First-principles data

* LiSrZnF6 (space group P312), +1.5% biaxial strain parallel to (0001): PBEsol density of states within about 0.2 eV of the Fermi energy 1.062 states/eV per atom, strain energy 1.476 meV/atom, average in-plane stress (σxx + σyy)/2 (tensile > 0) 1.119 GPa